Simulation summary

DFT (PBEsol) predicts that the (100) surface of TiVO3 (P21/m) (9.1 Å film) (remark: doubtful) has a work function of 4.54 eV. BEEF-vdW predicts that the (100) surface of Mg5Sb (Cmmm) (11.1 Å film) has a work function of 3.86 eV. HSE06 hybrid DFT gives the (110) surface plane of Fe-Co-Ni compound Fe3Co2Ni3 (P4mm) (8.6 Å thick layer) a work function of 4.13 eV. PBEsol+D3(BJ) predicts that the (100) surface of Ca2BeN2 (I4/mmm) (7.0 Å film) has a work function of 2.53 eV. DFT (PBEsol) gives a (10-10) slab of Sc-Rh-Ni-Sn compound Sc3RhNi2Sn3 (film thickness ~13 Å, plane indexed on the ordered lattice, Ti replacing the outermost Sc atoms) a work function of 4.26 eV. DFT (PBEsol) predicts that a (110) slab of Ca-Zn-In compound Ca5ZnIn4 (about 8 Å thick, with cadmium in place of the outermost indium) has a work function of 3.26 eV. r2SCAN meta-GGA gives the (010) surface plane of Pd-Ag-Zn compound Pd6AgZn2 (Fmmm) (10.9 Å thick layer) a work function of 4.85 eV. TASK predicts that the (100) surface plane of Sr-Au-Ga compound SrAu5Ga (I-4m2) (3.6 Å thick layer) (remark: doubtful) has a work function of 4.74 eV.